Calculated properties

PBEsol predicts that monoclinic Ag1 Al1 O8 Te2 [C2/m] (remark: without LO-TO splitting) has a highest optical phonon frequency at Γ of 821 cm-1. PBEsol gives NaMgIrH6 [F-43m] (remark: without LO-TO splitting) a highest optical phonon frequency at Γ of 2097 cm-1. HSE12 gives hexagonal zirconium monoxide ([1-100] axis strained uniaxially by +1.6%) (remark: without LO-TO splitting) a highest optical phonon frequency at Γ of 530 cm-1. r2SCAN predicts that rhombohedral Ba1 Ga1 In1 Pd1 [R3m] (remark: without LO-TO splitting) has a highest optical phonon frequency at Γ of 168 cm-1.